Computed values

monoclinic Lu4Te3S3O (space group No. 5) by DFT (LDA) (remark: doubtful: it includes the strain energy of another functional's geometry) => energy of mixing from Lu4Te3S4 and Lu4Te3O4 in the C2/m structure 76.16 meV/atom